DFT results

orthorhombic NaSn2 (Fmmm, #69)
functional: DFT (PBEsol)
density: 5.340 g/cm³
mean distance to the nearest neighbour: 3.135 Å
lattice constant a: 4.660 Å
lattice constant b: 5.208 Å
lattice constant c: 13.35 Å
shortest distance from Sn to another atom: 3.046 Å

1T-hafnium disulfide (P-3m1, #164), +1% uniaxial strain along [1-100]
functional: r2SCAN+D3(BJ)-ATM
volume: 23 Å³ per atom

Pt3Se4Te2, sheet, +1% biaxial strain in its plane
functional: DFT (PBEsol)
density of states within about 0.2 eV of the Fermi level: 0.285 states/eV per atom
energy relative to the unstrained cell: 2.095 meV/atom
mean in-plane stress, positive in tension: 2.578 N/m

trigonal ordered Sn0.25Si0.25Ge0.5 (P3m1, #156), +3% uniaxial strain along [11-20]
functional: DFT-LDA
volume: 25 Å³ per atom